Simulation summary

Mg3TeO6 [R3]
functional: r²SCAN, at 0 K, by one route
spontaneous polarisation: 66.5 μC/cm²